Calculated properties

When a Zn atom (bonded to 4 O; 3.81 Å from the defect) at an O vacancy holding one H (charge +1; as H on metal; the missing O was bonded to 1 In and 3 Ga; nearest metals Ga at 2.0 Å, Ga at 2.3 Å, Ga at 2.4 Å, In at 2.5 Å and Ga at 3.7 Å) in amorphous InGaZnO4 (a-InGaZnO4) is calculated with r2SCAN (remark: not checked against measurements; a learned potential made the glass; without the cell's charged background, about 0.2 eV higher per unit of positive charge; with the core hole its sign may differ), the ΔE_B(Zn 1s, initial state) with respect to the pristine-film Zn average is 0.04 eV and the initial-state chemical shift of the Zn 1s XPS binding energy from the same atom's defect-free value is 0.00 eV.